First-principles data

trigonal In₂Sc₄O₉ (P3̄c1)
functional: HSE06
computed least direct gap: 5.00 eV
density: 5.11 g/cm³
energy above competing phases: 50 meV/atom

cubic TaBaO₃ (Pm3̄m)
functional: r2SCAN, for the best-conducting or the mean polarisation
energy of the lowest plasmon for the best-conducting or the mean polarisation: 2.05 eV

cubic Pb₂Li₂O₃ (I2₁3)
functional: HSE06
computed least direct gap: 2.24 eV
computed band gap with spin-orbit coupling: 1.69 eV
density: 6.89 g/cm³
energy above competing phases: 218 meV/atom

tetragonal BeB₂S₄ (I4̄)
functional: HSEsol
volume: 13.7 Å³/atom

tetragonal Sn₃NiCa (I4mm)
functional: r2SCAN
volume: 23.7 Å³/atom

monoclinic MgPbSi₂O₆ (C2/c)
functional: r2SCAN
bulk modulus: 118 GPa

cubic AlRu₂Ge(1 1 0) surface (Fm3̄m)
functional: r2SCAN
work function: 4.72 eV

orthorhombic SnPd₃Mg₆ (Cmmm)
functional: phonons alone in r2SCAN, at 300 K
mean free path of electrons at 300 K in r2SCAN: 15.3 nm